Computed values

Calculations on alpha-nitrogen (N) with mTASK (remark: doubtful: the differences between the cells may be largely numerical noise or rounding) yield a mean electron mass of 2.49 m_e. Calculations on orthorhombic AgSbTe2 (space group #65) with PET-MAD-S 1.6 (machine-learned potential) yield an energy of formation of 0.0 eV/atom. Experimentally, AgSbTe2 (Fm-3m) has a formation enthalpy of -44.5 kJ/mol, or -0.115 eV/atom (298 K, EMF). With r2SCAN+rVV10, we obtain for SnCd4Se4Te (space group R3m) a density of states within about 0.2 eV of the Fermi level of 0.126 states/eV per atom. With HSE06+D3(BJ), we obtain for C2Cl4N3P (space group Cmcm) (at 6 GPa) (remark: without LO-TO splitting) a top optical phonon of 1623 cm-1.